First-principles data

We ran PET-OMAD-S (machine-learned potential) on trigonal WMoNaCs3O8 (#156) and found that its polycrystalline transverse sound velocity is 1.568 km/s and its Debye characteristic temperature from elastic data is 191.4 K. When Hf2SnAs3 (P-4m2) is calculated with DFT-HSE06, the density of states N(E) averaged over approximately E_F ± 0.2 eV is 0.261 states/eV per atom. When rhombohedral La-Pt-Al compound La2PtAl3 (#166) (pressure: 2 GPa) is calculated with r2SCAN+SOC, the V/N is 20.7 Å³ per atom. When trigonal hafnium zirconium platinum selenide (HfZrPtSe6) (#156) (+1.12% [11-20]/[1-100] shear strain) is calculated with HSEsol, the computed E_g is 0.50 eV.